Simulation summary

Within r2SCAN+DMFT at 600 K with a fixed double counting, paramagnetic, InTi4N3 [P63/mmc] is found to have a PM-state E_gap (DMFT) of 0.0 eV, a DMFT mass renormalization of 1.18, a Sommerfeld coefficient γ per formula unit from DMFT of 4.7 mJ/(mol K²), a largest equal-time local moment along one axis in DMFT of 1.53 Bohr magnetons and a largest screened local moment along one axis from paramagnetic DMFT of 0.07 Bohr magnetons. Within PBEsol+DMFT at 600 K with no U on the anions, paramagnetic, orthorhombic SrCu₂O₃ [No. 65] (double counting: following, bands: pbesol, kelvin: 600) is found to have a PM-state E_gap (DMFT) of 0.0 eV, a DMFT mass renormalization of 1.08, a Sommerfeld coefficient γ per formula unit from DMFT of 4.4 mJ/(mol K²), a largest screened local moment along one axis from paramagnetic DMFT of 0.06 Bohr magnetons and a largest equal-time local moment along one axis in DMFT of 0.61 Bohr magnetons. Within r2SCAN+DMFT at 600 K with a fixed double counting, paramagnetic, orthorhombic FeAl₆ [No. 63] is found to have a PM-state E_gap (DMFT) of 0.0 eV, a DMFT mass renormalization of 1.11, a Sommerfeld coefficient γ per formula unit from DMFT of 5.4 mJ/(mol K²), a largest equal-time local moment along one axis in DMFT of 1.59 Bohr magnetons and a largest screened local moment along one axis from paramagnetic DMFT of 0.09 Bohr magnetons. Within PBEsol+DMFT at 600 K with a fixed double counting, paramagnetic, tetragonal ScNi₂Si₂ [No. 139] is found to have a PM-state E_gap (DMFT) of 0.0 eV, a DMFT mass renormalization of 1.16, a Sommerfeld coefficient γ per formula unit from DMFT of 9.0 mJ/(mol K²), a largest equal-time local moment along one axis in DMFT of 0.97 Bohr magnetons and a largest screened local moment along one axis from paramagnetic DMFT of 0.10 Bohr magnetons. orthorhombic CrMn₂B₄ [No. 71] was studied in PBEsol+DMFT at 600 K with a fixed double counting, paramagnetic, where its PM-state E_gap (DMFT) equals 0.0 eV, its DMFT mass renormalization equals 3.46, its Sommerfeld coefficient γ per formula unit from DMFT equals 80.2 mJ/(mol K²), its largest equal-time local moment along one axis in DMFT equals 2.36 Bohr magnetons and its largest screened local moment along one axis from paramagnetic DMFT equals 1.49 Bohr magnetons. orthorhombic YTiB₄ [No. 55] (double counting: fixed, bands: r2scan, kelvin: 600) was studied in r2SCAN+DMFT at 600 K with a fixed double counting, paramagnetic, where its PM-state E_gap (DMFT) equals 0.0 eV, its DMFT mass renormalization equals 1.16, its Sommerfeld coefficient γ per formula unit from DMFT equals 7.5 mJ/(mol K²), its largest screened local moment along one axis from paramagnetic DMFT equals 0.17 Bohr magnetons and its largest equal-time local moment along one axis in DMFT equals 1.52 Bohr magnetons. Within PBEsol+DMFT at 600 K with a fixed double counting, paramagnetic, tetragonal ZrMn₄P₂ [No. 136] is found to have a PM-state E_gap (DMFT) of 0.0 eV, a DMFT mass renormalization of 2.15, a Sommerfeld coefficient γ per formula unit from DMFT of 40.2 mJ/(mol K²), a largest equal-time local moment along one axis in DMFT of 2.25 Bohr magnetons and a largest screened local moment along one axis from paramagnetic DMFT of 0.95 Bohr magnetons. Within PBEsol+DMFT at 600 K with U = 6.2 eV, J = 0.76 eV and a fixed double counting, paramagnetic, orthorhombic CrGa₄ [No. 58] (u: 6.2, j: 0.76, double counting: fixed, bands: pbesol, kelvin: 600) is found to have a PM-state E_gap (DMFT) of 0.0 eV, a largest screened local moment along one axis from paramagnetic DMFT of 4.09 Bohr magnetons and a largest equal-time local moment along one axis in DMFT of 4.221 Bohr magnetons. orthorhombic W₂Si [No. 70] was studied in PBEsol+DMFT at 600 K with a fixed double counting, paramagnetic, where its PM-state E_gap (DMFT) equals 0.0 eV, its DMFT mass renormalization equals 1.09, its Sommerfeld coefficient γ per formula unit from DMFT equals 3.3 mJ/(mol K²), its DMFT instantaneous local magnetic moment equals 1.723 Bohr magnetons and its DMFT persistent local moment equals 0.10 Bohr magnetons. Within r2SCAN+DMFT at 600 K with a fixed double counting, paramagnetic, hexagonal HfMn₆Sn₆ [No. 191] (double counting: fixed, kelvin: 600) is found to have a PM-state E_gap (DMFT) of 0.0 eV, a largest screened local moment along one axis from paramagnetic DMFT of 2.80 Bohr magnetons and a largest equal-time local moment along one axis in DMFT of 3.18 Bohr magnetons. Within PBEsol+DMFT at 600 K with a fixed double counting, paramagnetic, Fe9ZnGe2 [I4/mmm] is found to have a PM-state E_gap (DMFT) of 0.0 eV, a largest equal-time local moment along one axis in DMFT of 2.51 Bohr magnetons and a largest screened local moment along one axis from paramagnetic DMFT of 2.16 Bohr magnetons. trigonal Mg₂VO₃ [No. 164] (u: 3.1, double counting: following, bands: r2scan, kelvin: 600) was studied in r2SCAN+DMFT at 600 K with U = 3.1 eV, paramagnetic, where its PM-state E_gap (DMFT) equals 1.74 eV, its largest screened local moment along one axis from paramagnetic DMFT equals 2.80 Bohr magnetons and its largest equal-time local moment along one axis in DMFT equals 2.90 Bohr magnetons.